DFT results

When InAs (F-43m) is measured, the ionisation energy is 5.3 eV (photoemission threshold). a (10-10)-oriented WZ indium(III) arsenide surface (slab thickness = 7.4 Å) was studied in HSE06+D3(BJ), where its valence band maximum below the vacuum level equals 5.28 eV.
Within r2SCAN+rVV10, a (11-20)-oriented ordered In0.5Al0.5Sb surface (space group R3m, no. 160) (slab thickness = 11.4 Å) is found to have a valence band maximum below the vacuum level of 4.94 eV.
Within revPBE+D3(BJ), a nanosheet of cadmium(II) chloride (CdCl2) (space group R-3m, no. 166) (3-layer stack) is found to have a valence band maximum below the vacuum level of 7.98 eV.
Within PBEsol, a neutral iodine-site vacancy in a sheet of magnesium iodide (MgI2) (36-atom supercell) is found to have a valence band maximum below the vacuum level of 4.08 eV.
Within PBE, a (11-20)-oriented ordered Cd0.5Zn0.5Te surface (space group P3m1, no. 156) (slab thickness = 6.7 Å) is found to have a valence band maximum below the vacuum level of 5.48 eV.
Within PBEsol, a (11-20)-oriented InGaNAs surface (space group P3m1, no. 156) (slab thickness = 3.8 Å) is found to have a valence band maximum below the vacuum level of 5.37 eV.
Within r²SCAN, a (100)-oriented BAl2P2As surface (space group Imm2, no. 44) (slab thickness = 9.2 Å) is found to have a valence band maximum below the vacuum level of 5.73 eV.
Within PBE, a (100) slab of LAO (LaAlO3) (space group I4/mcm, no. 140) (slab thickness = 5.4 Å) is found to have a valence band maximum below the vacuum level of 5.64 eV.
Within PBEsol, a (11-20)-oriented ordered Sn0.5Ge0.25Si0.25 surface (space group R3m, no. 160) (H-passivated thin film, t = 6.4 Å) is found to have a valence band maximum below the vacuum level of 4.68 eV.
The (010) surface of SnGeSi (space group Cm) (4.2 Å film, hydrogen-capped) was studied in rVV10, where its valence band maximum below the vacuum level equals 5.04 eV.
When CuSbSe2 (Pnma) is measured, the ionisation energy is 4.88 eV (hydrazine solution-processed film). Within PBEsol, a (010) slab of příbramite (copper antimony diselenide) (slab thickness = 4.0 Å) is found to have a valence band maximum below the vacuum level of 4.56 eV.
A nanosheet of CdCl2-type cadmium(II) bromide (1-layer-thick film) was studied in PBE+D3, where its valence band maximum below the vacuum level equals 7.22 eV.